crystal  symmetry  case  theory  remark  result
α-cristobalite SiO2(101) with 4.9 single silanols per nm²  -  band of the bend of OH bonded to Si (mixed with the Si-O stretch of OH bonded to Si; motion of the slab's own bonds; the lower in wavenumber of 2 such; one mode per cell) at the reacting site after the step Y-O-H* + HfCl4 → Y-O-HfCl3* + HCl (earlier: YCp3 binds at O-H and loses Cp as CpH, then H2O replaces the grafted group's Cp with OH, releasing CpH (twice)), 1.6 nm² cell  r2SCAN+rVV10  such values missed their lab check in r2SCAN+rVV10; one OH had gained or lost an atom beforehand, which the equation doesn't show; the product may have lower forms; less sure, as it couples to atoms that were held  vibrational frequency in the harmonic approximation 866 cm⁻¹
(CH3)2NNH2* → CH3N(CH2)NH2* + H* on Ru(0001) precovered with 1.3 cod nm⁻²  -  1.59 nm² cell, cod: 1,5-cyclooctadiene  RPBE//rev-vdW-DF2  any barrier to entering the layer is left out  ETS − E(gas-phase reactant) 0.69 eV
hydroxylated α-Al2O3(0001), with 15.3 bridging OH per nm²  -  reaction (O)2AlEt* + H2O → (O)2Al(OH)* + C2H6 (co-reactant's ligand exchange; following O-H* + AlEt3 → O-AlEt2* + C2H6 and then O-H* + O-AlEt2* → (O)2AlEt* + C2H6; the grafted Al is bonded to two O and one OH of the surface), 1.37 nm² cell  RPBE//r2SCAN+rVV10  not checked against measurements  pre-reaction adsorption energy, negative when bound -0.26 eV; energy of reaction between isolated reactants and isolated products -1.63 eV; reaction energy excluding product desorption (separated reactants to adsorbed products) -1.48 eV; E_des (product) -0.15 eV
As vacancy near the pseudomorphic In0.5Ga0.5P/GaAs(001) interface  -  2.1-Å depth into GaAs relative to interface 1, bonded to 4 Ga atoms  HSE  one site in one model; this method missed its lab check; includes rebonding  configuration coordinate displacement ΔQ for the +1/-1 transition 13.8 amu^½ Å
bare (-111) surface of monoclinic HfO2  -  reaction Si2H6 → SiH3* + SiH3* (dissociative adsorption), 1.31 nm² supercell  RPBE//r2SCAN+rVV10  not checked against measurements  reactant Ead (negative for exothermic adsorption) 0.41 eV; reaction energy relative to the separated reactants -0.02 eV
N at the Σ5 CSL twist boundary on the (001) plane of fcc Rh  -  interstitial, 2.77 solute atoms/nm²  LAK + Landauer transport  the same calculation in r2SCAN missed its lab check on pure metals' clean boundaries; may not be converged  solute-induced increase in specific grain boundary resistance 0.019 fΩ m²; resistance–area product (RA) 0.394 fΩ m²
reaction intermediate for Si–O bond cleavage by HF2⁻ in the SiO2 cluster model Si(OH)2F-OSiH3 in aqueous solution  -  no further explicit waters, etchant at 1 mol/L, associative path; at this point: adduct  B3LYP-D4/C-PCM  -  distance between the central Si and the leaving O 1.667 angstrom
trinickel silicide (Ni3Si)  Pm-3m  vacancy-mediated migration of Sn, starting pair Sn_Ni–V_Ni, lowest pair with Sn at Si's site, elemental or spontaneous-vacancy rich limits, no competing compounds  r²SCAN  this method missed its lab check; an upper bound; diffusion in real samples may be far faster  activation energy of diffusion with equilibrium vacancies, Ni-rich 2.29 eV; activation energy of diffusion with equilibrium vacancies, Si-rich 1.71 eV
non-crystalline In-Ga oxide of metal composition In:Ga = 3:1  -  O atom (neighbours Ga at 1.86 Å (which has 4 O), In at 2.09 Å (5 O), In at 2.22 Å (5 O); 2.57 Å from the defect) at an O vacancy (charge 0; the missing O was bonded to 3 In and 1 Ga; nearest metals Ga at 1.6 Å, In at 2.0 Å, In at 2.3 Å, In at 2.7 Å and Ga at 3.4 Å), spectrum broadened by 1 eV, photon energies calibrated using the experimental ZnO peak  r2SCAN with half a core hole  such values missed their lab check; a learned potential made the glass; it may ionize in a larger cell  leading-edge position of the O K-edge XAS at σ_abs = 0.25 Mb 531.10 eV; O K-edge absorption centroid position in the 528–548 eV window 538.09 eV; oxygen K-edge absorption peak energy (1st of 3 peaks) 534.3 eV; absorption peak position E_peak at the O K edge (peak 2 of 3) 537.4 eV; position of the 3rd of 3 oxygen K-edge X-ray absorption peaks 540.1 eV
clean wz-ZnO(10-10) surface  -  Cl atom (bonded to 2 Zn of the surface) of reacted SiMe3Cl (split into C3H9Si (on O) and Cl (on Zn)), at a coverage of 0.75/nm²  PBEsol ΔSCF on r2SCAN+rVV10 geometries  not checked against measurements; other products may be lower  Cl 2p3/2 binding energy shift relative to Cl bonded to Si in gas-phase trimethylchlorosilane -1.56 eV
rocksalt AlN co-doped with 8.33% Si on the cation sublattice and 8.33% C on the anion sublattice  -  zero pressure, one Al44Si4C4N44 SQS  r2SCAN+rVV10  -  effective coordination number (ECN) of C 5.9; average bond length lav of C 1.996 angstrom
chlorine-terminated Si(111) surface  -  reaction BH3(g) + Cl* → BH2* + HCl(g) (exchange with a surface group; the two bonds swap partners) at a surface Si atom, 1.15 nm² surface cell  rev-vdW-DF2//r2SCAN+rVV10  not checked against measurements  energy of reaction between isolated reactants and isolated products 0.62 eV
diamond(111):H at full coverage (one H per topmost C atom)  -  ordered monolayer of the alkyne C12H5F17 (C-H* + R-C≡CH → C-CH=CHR*, R = 1H,1H,2H,2H-perfluorodecyl), coverage 3.04 molecules nm⁻², 1 per surface cell  rev-vdW-DF2  not checked against measurements  average reaction energy per adsorbate (uncoated surface and gas as reference, negative = favourable) -1.88 eV; area-normalized reaction energy with respect to the uncoated substrate and the vapor (negative values favorable) -5.7 eV/nm²
wurtzite aluminium nitride  P63mc  B incorporated on the Al sublattice complexed with Ca incorporated on the Al sublattice, charge -1, Cs symmetry, local vibrational mode: the highest of 3, mainly a stretch of N-B  r²SCAN  -  vibrational frequency in the harmonic approximation 1110 cm⁻¹; harmonic wavenumber ν̃ after ¹¹B → ¹⁰B isotope substitution of the defect boron atom 1143 cm⁻¹; harmonic wavenumber after ¹⁴N → ¹⁵N isotope substitution at an N site 1.45 Å from the defect B atom 1097 cm⁻¹
non-crystalline In-Zn oxide of metal composition In:Zn = 1:3  -  O atom (bonded to 1 In and 3 Zn at 1.96 to 2.47 Å), defect-free, melt-quenched sample 5  r2SCAN with semicore states  such values missed their lab check; a learned potential made the glass  ¹⁷O QCC (C_Q) -2.28 MHz
hafnium zirconate (HfZrO4)  Pc  Al incorporated on the Zr sublattice complexed with an interstitial H atom, polar orthorhombic phase, Hf and Zr in alternate (001) planes, charge -1, spin 1/2, about C1 symmetry, nucleus: Hf with 7 O at 2.05 to 2.27 Å, 3.28 Å from the atom with the most spin  HSE  hardly checked against measurements for such a metal; this charge is never the stable one; the isotropic part lacks core polarization  ¹⁷⁷Hf principal hyperfine coupling constant (smallest in magnitude) -2.45 MHz; ¹⁷⁷Hf HFC principal value Aii (second largest in magnitude) -12.6 MHz; largest-magnitude principal value of the ¹⁷⁷Hf hyperfine tensor -14.4 MHz
gaseous BCl2(NMe3)  -  name: dichloro(trimethylamine)boron  binary-encounter-Bethe (BEB) theory on G0W0 levels//ωB97X-D3(BJ)  not checked against measurements  electron energy at the peak of the ionisation cross section 70 eV
shorted metal-ferroelectric-metal structure of Pca2_1 Hf0.5Zr0.5O2(001) with Ti-terminated TiN(111) as top and bottom electrodes  -  8 cation planes thick, ordered alloy, rock-salt TiN strained to fit the film, abrupt single-domain model, polarization counted from cubic fluorite, with Sc in place of all the outermost cations and 1/2 O removed for each outermost cation at its top interface, polarized toward the top interface  PBEsol on r2SCAN+rVV10 geometries  not checked against measurements; a band edge may be pinned at the Fermi level; electrons in the film probably pin an interface's barrier; the film became distorted at an interface; the reference film became distorted at an interface  top-interface CBO shift from the stoichiometric-interface value 0.00 eV
wurtzite gallium mononitride  -  Sc incorporated on the Ga sublattice complexed with a Ga monovacancy, charge 0, spin 3/2, about Cs symmetry, nucleus: N with 3 Ga at 1.92 to 1.94 Å, with the most spin, mean of 2 alike  HSE  -  local p-channel spin population (PAW-sphere projection) 0.525 electrons
zinc-blende ZnS  F-43m  S monovacancy complexed with a Zn monovacancy, charge -2, atom: Zn with 3 S at 2.44 to 2.47 Å and 2 Zn at 2.82 Å, 1.8 Å from the defect  r2SCAN ΔSCF  such values missed their lab check, which had only other elements  Zn 2p BE shift vs. pristine crystal -0.63 eV; initial-state component of the zinc 2p XPS chemical shift, referenced to the defect-free host -0.55 eV; final-state term of the Zn 2p CLS (referenced to the defect-free bulk) -0.08 eV
Sr-substituted Pbca Hf0.5Zr0.5O2 (antipolar orthorhombic), Sr/(all cations) = 3.12%, compensating O vacancy site fraction = 1.56%  -  coherent with the (001) plane of the polar phase at -2% biaxial strain, in its own most stable orientation, one SQS supercell (Zr16Hf15SrO63)  HSE06 on r2SCAN+rVV10 geometries  not checked against measurements  E_HOMO − E_HOMO(polar Pca2_1 film), anion-aligned -0.13 eV; E_CBM − E_CBM(polar Pca21 film), aligned at the anions 0.17 eV
a-In–Ga–Zn–O with cation ratio In:Ga:Zn = 10:1:1  -  metal atom (of those within 4 Å) whose 1s level changes most at an O vacancy (charge +2)  LAK ΔSCF on r2SCAN geometries  not checked against measurements; a learned potential made the glass; some sites aren't minima in HSE06; some sites include a lasting rearrangement of the glass  dispersion (1 s.d.) of indium 3d core-level shifts among the 26 such sites occupied by indium 0.30 eV; dispersion (1 s.d.) of zinc 2p core-level shifts among the 5 such sites occupied by zinc 0.25 eV
Mo  Im-3m  cleavage through a sheet of Te on Mo sites in the (100) plane, 2.52 Te per nm² or 1 per 4 primitive cells of the plane, neutral cell, cut between atomic planes 1.58 Å apart, with Te in the crystal before cleaving  r²SCAN  r2SCAN probably overstates the clean faces' magnetism  net Bader charge of tellurium -0.63 e; shortest Te-Mo interatomic distance 2.788 angstrom; out-of-plane expansion at the sheet 0.08 angstrom
zinc-blende-type AlN alloyed with Sr and Zr at cation fractions of 8.33% and 8.33%, respectively  -  zero pressure, one Al40Sr4Zr4N48 SQS  r2SCAN+rVV10  the same calculation in HSE06 missed its lab check  calculated band gap (counting any defect levels) 2.3 eV
O/W(110) (2×1), 0.5 ML in threefold hollow sites  -  band of the antisymmetric N-C stretch of CH3 bonded to N (mixed with the rock of CH3 bonded to N; one mode per cell) at the reacting site after the step SiMe3(NMe2) → SiMe3* + NMe2*, cell area 1.1 nm²  rev-vdW-DF2  such values missed their lab check in r2SCAN+rVV10; the product may have lower forms  vibrational frequency in the harmonic approximation 997 cm⁻¹
clean Al(111)  -  C atom (in C8H13Pt; bonded to H, 2 C and Pt; one of 4 alike) of the adsorbed product of the step Pt(MeCp)Me3 → Pt(MeCp)Me2* + Me*, at a coverage of 0.91/nm²  r2SCAN ΔSCF on r2SCAN+rVV10 geometries  its lab check passed, but had no case like this; the product may have lower forms  C 1s BE (vs. EF, one-point calibration to experiment) 284.45 eV
ruthenium monosilicide (RuSi)  Pm-3m  [221] tensile deformation with full transverse and shear relaxation  GGA-PBEsol  the same calculation in r2SCAN missed its lab check; in r2SCAN an instability sets in before the peak  ideal tensile strength (first maximum of the true stress) 23.3 GPa
O3 on the bare Ge(111) (2×2) adatom–rest-atom surface  -  molecular adsorption, coverage 0.60 nm⁻²  RPBE-D3//r2SCAN+rVV10  the same calculation in r2SCAN+rVV10 missed its lab check; at best metastable, as a reacted form is lower in r2SCAN+rVV10; a bond of the surface opens  electronic adsorption energy ΔE_ads, exothermic negative -2.12 eV
ZnSe (F-43m) with N on 3.12% of the Se sites (6.9×10²⁰ cm⁻³)  -  periodic array of neutral dopants, at the undoped r2SCAN lattice, no spin-orbit coupling  HSE06 on r2SCAN geometries  not checked against measurements  distance of EF below the VB edge 0.139 eV; depth of the Fermi level below the CBM 2.366 eV
ZrO2 in the antipolar Pbca structure, dual-substituted on the cation sublattice with 3.12% Sr and 6.25% Ta  -  zero pressure, one Zr29Ta2SrO64 SQS  r2SCAN+rVV10  not checked against measurements  E − E_Pca2_1 -14.7 meV per formula unit
β-Si3N4 (0001) surface with NH2 and NH coverages of 6.0 and 6.0 nm⁻², loaded with 5.3 nm⁻² HCl  -  one impact of a neutral 25 eV Ar atom, perpendicular incidence, aimed 0.1 Å off the highest Si atom, path 1.22 Å from H (4.1 Å above the top) and 0.33 Å from H (3.1 Å above the top), substrate at 0 K, at maximum force on the projectile  r2SCAN molecular dynamics  the total energy wasn't well conserved; one trajectory, not a mean  E_kin,proj 15.35 eV
a-In–Ga–Zn–O with cation ratio In:Ga:Zn = 2:1:1  -  nearest metal to an H on metal at interstitial H (charge -1)  LAK ΔSCF on r2SCAN geometries  not checked against measurements; a learned potential made the glass; without the cell's charged background, about 0.2 eV higher per unit of positive charge; some sites include a lasting rearrangement of the glass; most sites probably have a lower form  average Ga 2p binding energy shift for 8 sites occupied by Ga, with respect to the Ga average in the defect-free film -0.13 eV; lowest shift in Ga 2p core-electron binding energy (ΔCEBE) among 8 gallium sites, measured from the gallium mean in the defect-free film -0.78 eV; maximum ΔEB(Ga 2p) over 8 Ga-occupied sites, referenced to the mean for Ga in the defect-free film 0.27 eV